formula  symmetry  system  method  remark  result  experiment
C10H9IN2O  P-1  -  HSE06+D3  -  ρ 1.966 g/cm3; avg. NN distance rNN 1.188 angstrom; a 5.789 angstrom; lattice constant b 7.881 angstrom; length of lattice vector c 11.84 angstrom; I-site bond distance averaged over the first neighbor shell 2.082 angstrom  -
SnGeSi2O8  Pm  -  r2SCAN  -  ρ 5.644 g/cm3; avg. NN distance rNN 1.829 angstrom; a 4.355 angstrom; lattice constant b 2.863 angstrom; length of lattice vector c 8.863 angstrom; conventional unit cell angle β 90.11 degrees  -
trigonal Re2MoSe4Te2  P3m1  -  r2SCAN+rVV10  -  ρ 8.217 g/cm3; avg. NN distance rNN 2.577 angstrom; a 3.457 angstrom; length of lattice vector c 20.29 angstrom; ⟨dNN⟩ (Re site, 6-fold coordination) 2.513 angstrom  -
orthorhombic Cs3Na6SbAs2O12  I222  -  HSE06  -  ρ 3.952 g/cm3; avg. NN distance rNN 2.066 angstrom; a 5.930 angstrom; lattice constant b 7.965 angstrom; length of lattice vector c 17.80 angstrom; Cs-site bond distance averaged over the first neighbor shell 3.022 angstrom  -
Pb2Cu2Cr2TeS5  Pm  -  r2SCAN  -  ρ 6.250 g/cm3; avg. NN distance rNN 2.497 angstrom; a 8.005 angstrom; lattice constant b 3.790 angstrom; conventional unit cell angle β 106.5 degrees; Pb-site bond distance averaged over the first neighbor shell 3.217 angstrom  -
monoclinic Sr2MgCl6  C2/m  -  r2SCAN+D3(BJ)  -  ρ 3.076 g/cm3; avg. NN distance rNN 2.632 angstrom; a 11.84 angstrom; lattice constant b 4.061 angstrom; length of lattice vector c 9.264 angstrom; conventional unit cell angle β 91.43 degrees  -
monoclinic C8H7SbS2  P21  -  r2SCAN+D3(BJ)  -  ρ 2.003 g/cm3; avg. NN distance rNN 1.252 angstrom; a 4.449 angstrom; lattice constant b 8.569 angstrom; length of lattice vector c 12.74 angstrom; conventional unit cell angle β 99.24 degrees  -
trigonal Sn5Ge3Pb4  P3m1  -  r2SCAN  -  ρ 6.700 g/cm3; avg. NN distance rNN 2.770 angstrom; a 4.522 angstrom; length of lattice vector c 22.95 angstrom; ⟨dNN⟩ (Pb site, 4-fold coordination) 2.899 angstrom  -
hexagonal diamond Sn  -  -  r2SCAN  -  ρ 5.577 g/cm3; avg. NN distance rNN 2.839 angstrom; a 4.628 angstrom; length of lattice vector c 7.622 angstrom; ⟨dNN⟩ (Sn site, 4-fold coordination) 2.842 angstrom  Sn (β (white), I41/amd): density 7.29 g/cm³ (293 K)
Ti4NbW3Cu4  P-1  -  r2SCAN  -  ρ 10.20 g/cm3; avg. NN distance rNN 2.638 angstrom; a 6.329 angstrom; lattice constant b 6.329 angstrom; length of lattice vector c 9.404 angstrom  -
FeRh4ZnCd2  P4/mmm  -  PBEsol  not the ground state  ρ 10.78 g/cm3; avg. NN distance rNN 2.661 angstrom; a 4.351 angstrom; length of lattice vector c 6.166 angstrom; ⟨dNN⟩ (Cd site, 8-fold coordination) 2.666 angstrom  -
monoclinic Ba5Hg  C2/m  -  r2SCAN  -  ρ 4.466 g/cm3; avg. NN distance rNN 3.693 angstrom; a 15.30 angstrom; lattice constant b 4.322 angstrom; length of lattice vector c 10.97 angstrom; conventional unit cell angle β 114.6 degrees  -
rhombohedral Cs4AsI  R-3m  ordering with P2/m symmetry, 50% of pairs unlike  r2SCAN  -  ρ 3.437 g/cm3; avg. NN distance rNN 3.645 angstrom  -
cubic TiWMn4  F-43m  -  r2SCAN  -  ρ 10.20 g/cm3; avg. NN distance rNN 2.473 angstrom; a 6.649 angstrom; ⟨dNN⟩ (W site, 16-fold coordination) 2.788 angstrom  -
trigonal Tl2MnF6  P-3m1  -  PBEsol  -  ρ 6.869 g/cm3; avg. NN distance rNN 2.061 angstrom; a 5.777 angstrom; length of lattice vector c 4.832 angstrom; ⟨dNN⟩ (Mn site, 6-fold coordination) 1.815 angstrom  -
orthorhombic MoCu2Co  Cmcm  -  PBEsol  -  ρ 9.722 g/cm3; avg. NN distance rNN 2.403 angstrom; a 4.811 angstrom; lattice constant b 9.566 angstrom; length of lattice vector c 4.186 angstrom; ⟨dNN⟩ (Cu site, 12-fold coordination) 2.588 angstrom  -
orthorhombic Cu2ZnPbS4  Ama2  -  r2SCAN  -  ρ 5.327 g/cm3; avg. NN distance rNN 2.344 angstrom; a 7.665 angstrom; lattice constant b 7.981 angstrom; length of lattice vector c 10.76 angstrom; ⟨dNN⟩ (Pb site, 4-fold coordination) 2.624 angstrom  -
TaAu2  Immm  -  r2SCAN  -  ρ 18.57 g/cm3; avg. NN distance rNN 2.804 angstrom; a 2.936 angstrom; lattice constant b 4.148 angstrom; length of lattice vector c 8.444 angstrom; ⟨dNN⟩ (Au site, 12-fold coordination) 2.896 angstrom  -
AuNi2InSn4  P-3m1  -  r2SCAN  -  ρ 9.075 g/cm3; avg. NN distance rNN 2.642 angstrom; a 4.239 angstrom; length of lattice vector c 10.63 angstrom; ⟨dNN⟩ (Ni site, 8-fold coordination) 2.653 angstrom  -
rhombohedral H4GeNBr3  R3  -  HSE06+D3  -  ρ 2.936 g/cm3; avg. NN distance rNN 1.664 angstrom; a 7.502 angstrom  -
orthorhombic Ni6GaAl5  Cmmm  -  r2SCAN  -  ρ 6.553 g/cm3; avg. NN distance rNN 2.476 angstrom; a 4.064 angstrom; lattice constant b 12.19 angstrom; length of lattice vector c 5.696 angstrom; ⟨dNN⟩ (Ni site, 8-fold coordination) 2.481 angstrom  -
tetragonal PdB  I41/amd  -  r2SCAN  -  ρ 9.212 g/cm3; avg. NN distance rNN 1.999 angstrom; a 3.360 angstrom; length of lattice vector c 14.97 angstrom; ⟨dNN⟩ (Pd site, 7-fold coordination) 2.406 angstrom  -
Mg6Pd8PbAs  P2/m  -  r2SCAN  -  ρ 8.210 g/cm3; avg. NN distance rNN 2.692 angstrom; a 7.854 angstrom; lattice constant b 4.467 angstrom; length of lattice vector c 7.874 angstrom; conventional unit cell angle β 110.5 degrees  -
trigonal ScNiCuAl  P-3m1  -  r2SCAN  -  ρ 5.440 g/cm3; avg. NN distance rNN 2.501 angstrom; a 4.126 angstrom; length of lattice vector c 8.039 angstrom; ⟨dNN⟩ (Sc site, 14-fold coordination) 2.891 angstrom  -
cubic PdTe  Fm-3m  (001) in-plane biaxial strain of +1.5%  r2SCAN  -  ρ 8.790 g/cm3; avg. NN distance rNN 2.766 angstrom; shortest Pd nearest-neighbour distance 2.766 angstrom; longest Pd–neighbour distance in the first coordination sphere 2.827 angstrom; lattice strain perpendicular to the (001) planes -0.703 %  unstrained PdTe (kotulskite, nickeline type, P63/mmc): density 9.18 g/cm³
ZrPd6Bi  P4/mmm  -  r2SCAN  -  ρ 11.68 g/cm3; avg. NN distance rNN 2.817 angstrom; a 4.048 angstrom; length of lattice vector c 8.147 angstrom; ⟨dNN⟩ (Zr site, 12-fold coordination) 2.822 angstrom  -
orthorhombic AgCuZnSnTe4  Ama2  -  r2SCAN  -  ρ 5.921 g/cm3; avg. NN distance rNN 2.620 angstrom; a 8.866 angstrom; lattice constant b 8.817 angstrom; length of lattice vector c 12.43 angstrom  -
Sc5Ga3  P63/mcm  -  r2SCAN  -  ρ 4.284 g/cm3; avg. NN distance rNN 2.830 angstrom; a 8.083 angstrom; length of lattice vector c 5.946 angstrom; Sc-site bond distance averaged over the first neighbor shell 2.883 angstrom  a = 8.067, c = 6.036 Å (Si3Mn5 type)
Hf4ZrMn5  P4/mmm  spins alternating (110) planes  PBEsol  -  ρ 11.83 g/cm3; avg. NN distance rNN 2.699 angstrom  -
orthorhombic SrCdF4  Cmcm  -  r2SCAN  -  ρ 4.396 g/cm3; avg. NN distance rNN 2.266 angstrom; a 4.209 angstrom; ⟨dNN⟩ (Cd site, 6-fold coordination) 2.224 angstrom  -
RbK2P  P4/mmm  P4/mmm order with 67% unlike pairs  r2SCAN  -  ρ 2.232 g/cm3; avg. NN distance rNN 3.374 angstrom; a 8.700 angstrom; length of lattice vector c 7.653 angstrom  -
trigonal TiSnVS6  P-31c  -  r2SCAN+rVV10  -  ρ 3.752 g/cm3; avg. NN distance rNN 2.419 angstrom; a 6.066 angstrom; length of lattice vector c 11.38 angstrom; ⟨dNN⟩ (V site, 6-fold coordination) 2.398 angstrom  -